First-principles data

| formula | symmetry | system | method | remark | change in the fault energy per 1% of sites (estimated for a dilute random solution) [mJ/m²] |
|---|---|---|---|---|---|
| Ru | Fm-3m | substitutional Nb solute on the Ru site at a coherent (111) twin boundary | DFT (r2SCAN) | this method missed its lab check | -7.0 |
| Cu | Fm-3m | S on Cu's site at the coherent twin boundary on (111) | DFT (r2SCAN) | this method missed its lab check | -5.9 |